Simulation summary

- η-AuSn₄ (001) in Ccce, #68, t_film = 13.1 Å: PBE surface formation energy 0.45 J m⁻²
- tetragonal ZrSn₂GeO₈ in I-4, #82: PBEsol electron band mass 0.28 m_0
- Pd₂GaSb, (100)-oriented film, roughly 7 angstroms thick, using the ordered phase's crystallographic axes, outermost antimony atoms replaced by bismuth: PBE workfunction 4.29 eV
- ilmenite-type ZnGeO₃ in R-3, #148, Ga_Ge, dopant: Ga, 25%: TASK total spin moment per cell 1 μB, maximum spin magnetic moment on a single atom 0.104 μB